DFT results

compound, space group, functional, result
RhFe₂Mn, No. 139, MACE-MPA-0 (machine-learned potential), bulk modulus 137 GPa
Cr₃Rb₃Se₂S₄, No. 1, HSE06 hybrid DFT, volume 22.7 Å³ per atom